DFT results

gas-phase reaction MoOBr4 + H2 → Mo(O)HBr3 + HBr
functional: transition-state theory on PBE0-D3(BJ)
remark: not checked against measurements
log10 of the rate per molecule in s⁻¹ under 100 Pa of the co-reactant (200 °C): -7.7
log10 of the rate per molecule in s⁻¹ under 100 Pa of the co-reactant (300 °C): -5.6
log10 of the rate per molecule in s⁻¹ under 100 Pa of the co-reactant (400 °C): -4.2

gas-phase reaction TiBr4 + H2O → TiBr3(OH) + HBr
functional: transition-state theory on PBE0-D3(BJ)
remark: not checked against measurements; the barrier from the reactants' complex may be much higher
log10 of the rate per molecule in s⁻¹ under 100 Pa of the co-reactant (200 °C): -1.0
log10 of the rate per molecule in s⁻¹ under 100 Pa of the co-reactant (300 °C): -0.1
log10 of the rate per molecule in s⁻¹ under 100 Pa of the co-reactant (400 °C): 0.4

gas-phase reaction In(NEt2)3 + H2S → In(NEt2)2(SH) + HNEt2
functional: transition-state theory on PBE0-D3(BJ)//ωB97M-V
remark: not checked against measurements; the reactants first form a complex; the barrier from the reactants' complex may be much higher
log10 of the rate per molecule in s⁻¹ under 100 Pa of the co-reactant (200 °C): 4.7
log10 of the rate per molecule in s⁻¹ under 100 Pa of the co-reactant (300 °C): 4.1
log10 of the rate per molecule in s⁻¹ under 100 Pa of the co-reactant (400 °C): 3.7

gas-phase reaction SiH3(NMe2) + HF → SiH2F(NMe2) + H2
functional: transition-state theory on r2SCAN-D4//PBE0-D3(BJ)
remark: not checked against measurements; the barrier from the reactants' complex may be much higher
log10 of the rate per molecule in s⁻¹ under 100 Pa of the co-reactant (200 °C): -6.7
log10 of the rate per molecule in s⁻¹ under 100 Pa of the co-reactant (300 °C): -5.1
log10 of the rate per molecule in s⁻¹ under 100 Pa of the co-reactant (400 °C): -3.9

gas-phase reaction Mo(iPrCp)2H2 + NH3 → Mo(iPrCp)H2(NH2) + iPrCpH
functional: transition-state theory on r2SCAN-D4//PBE0-D3(BJ)
remark: not checked against measurements; the saddle lies below the separated products; the functionals disagree widely; the barrier from the reactants' complex may be much higher
log10 of the rate per molecule in s⁻¹ under 100 Pa of the co-reactant (200 °C): -16.8
log10 of the rate per molecule in s⁻¹ under 100 Pa of the co-reactant (300 °C): -13.6
log10 of the rate per molecule in s⁻¹ under 100 Pa of the co-reactant (400 °C): -11.3

gas-phase reaction SiH4 + HF → SiH3F + H2
functional: transition-state theory on ωB97M(2)//PBE0-D3(BJ)
remark: not checked against measurements; the barrier from the reactants' complex may be much higher
log10 of the rate per molecule in s⁻¹ under 100 Pa of the co-reactant (200 °C): -10.9
log10 of the rate per molecule in s⁻¹ under 100 Pa of the co-reactant (300 °C): -8.2
log10 of the rate per molecule in s⁻¹ under 100 Pa of the co-reactant (400 °C): -6.3

gas-phase reaction B(OMe)3 + NH3 → B(NH2)(OMe)2 + MeOH
functional: transition-state theory on ωB97M(2)//PBE0-D3(BJ)
remark: not checked against measurements; the barrier from the reactants' complex may be much higher
log10 of the rate per molecule in s⁻¹ under 100 Pa of the co-reactant (200 °C): -9.6
log10 of the rate per molecule in s⁻¹ under 100 Pa of the co-reactant (300 °C): -7.5
log10 of the rate per molecule in s⁻¹ under 100 Pa of the co-reactant (400 °C): -6.0

gas-phase reaction Ru(allyl)2(CO)2 + NH3 → Ru(allyl)(NH2)(CO)2 + propene
functional: transition-state theory on CCSD(T)//PBE0-D3(BJ)
remark: not checked against measurements; the saddle lies below the separated products; the barrier from the reactants' complex may be much higher
log10 of the rate per molecule in s⁻¹ under 100 Pa of the co-reactant (200 °C): -6.7
log10 of the rate per molecule in s⁻¹ under 100 Pa of the co-reactant (300 °C): -5.1
log10 of the rate per molecule in s⁻¹ under 100 Pa of the co-reactant (400 °C): -4.0

gas-phase reaction SiMe2(NMe2)2 + HF → SiMe2F(NMe2) + HNMe2
functional: transition-state theory on ωB97M-V//PBE0-D3(BJ)
remark: not checked against measurements; the barrier from the reactants' complex may be much higher
log10 of the rate per molecule in s⁻¹ under 100 Pa of the co-reactant (200 °C): 1.0
log10 of the rate per molecule in s⁻¹ under 100 Pa of the co-reactant (300 °C): 1.2
log10 of the rate per molecule in s⁻¹ under 100 Pa of the co-reactant (400 °C): 1.3

gas-phase reaction Al(NEt2)3 + NH3 → Al(NH2)(NEt2)2 + HNEt2
functional: transition-state theory on ωB97M(2)//PBE0-D3(BJ)
remark: not checked against measurements; the saddle lies below the separated products; the reactants first form a complex; the barrier from the reactants' complex may be much higher
log10 of the rate per molecule in s⁻¹ under 100 Pa of the co-reactant (200 °C): 4.1
log10 of the rate per molecule in s⁻¹ under 100 Pa of the co-reactant (300 °C): 3.7
log10 of the rate per molecule in s⁻¹ under 100 Pa of the co-reactant (400 °C): 3.4

gas-phase reaction Te(NEt2)2 + NH3 → Te(NH2)(NEt2) + HNEt2
functional: transition-state theory on CCSD(T)//PBE0-D3(BJ)
remark: not checked against measurements; the barrier from the reactants' complex may be much higher
log10 of the rate per molecule in s⁻¹ under 100 Pa of the co-reactant (200 °C): -6.5
log10 of the rate per molecule in s⁻¹ under 100 Pa of the co-reactant (300 °C): -5.0
log10 of the rate per molecule in s⁻¹ under 100 Pa of the co-reactant (400 °C): -3.9

gas-phase reaction AuMe3(PMe3) + HF → AuMe2F(PMe3) + CH4
functional: transition-state theory on r2SCAN-D4//PBE0-D3(BJ)
remark: not checked against measurements; the barrier from the reactants' complex may be much higher
log10 of the rate per molecule in s⁻¹ under 100 Pa of the co-reactant (200 °C): -2.1
log10 of the rate per molecule in s⁻¹ under 100 Pa of the co-reactant (300 °C): -1.2
log10 of the rate per molecule in s⁻¹ under 100 Pa of the co-reactant (400 °C): -0.6